Computed values

Formula & Symmetry & System & Functional & Mean NN distance [Å] & Vertical distance between the top and bottom atoms [Å] & Lattice parameter a [Å] & Cell length b [Å] \\
\hline
BiIn3Te6 & P21/m & sheet, 1 layer & r2SCAN+D3(BJ) & 2.857 & 10.83 & 4.241 & 12.52 \\